Computed values

MGGAC predicts that a neutral Ge vacancy in Ti5Ge3O (P63/mcm) (36-atom cell) (remark: doubtful: the average over energy may be far from the value at the Fermi level itself, and can even change the other way) has an electronic density of states near the Fermi level (within about 0.4 eV) of 0.599 states/eV per atom.
r2SCAN+SOC predicts that a neutral missing Au atom (v$_\text{Au}$) in Hf$_2$ZrIrAu$_2$Al$_3$ (Amm2) (simulation box of 36 atoms) has an electronic density of states near the Fermi level (within about 0.4 eV) of 0.502 states/eV per atom.
DFT (PBEsol) gives Hf at the vanadium position (Hf$_\text{V}$) in VPt$_7$Ge$_2$ (I4/mmm) (1 out of 5) an electronic density of states near the Fermi level (within about 0.4 eV) of 0.544 states/eV per atom, a DOS spin polarization near E$_F$ of 22.31 %, a total magnetic moment per cell of 4.559 μB and a max. atomic spin moment m$_s$ of 1.014 μB.
DFT (PBEsol) gives P at the N position (P$_\text{N}$) in Hf$_6$InN (R-3) (1 out of 4) an electronic density of states near the Fermi level (within about 0.4 eV) of 0.861 states/eV per atom.